Calculated properties

BiNbO3Cl2 (space group No. 12) | HSE06+D3 | V/N 18.5 Å^3/atom
Cs7BiTe (space group Amm2) | rev-vdW-DF2 | V/N 63.3 Å^3/atom
Si(111) with mixed Cl/H/SiH3 termination (1/3 ML each) under +0.7% strain | GGA-PBEsol | grafting energy -0.264 eV per site
cristobalite-type BAsO4 | r2SCAN meta-GGA | enthalpy of formation -1.82 eV per atom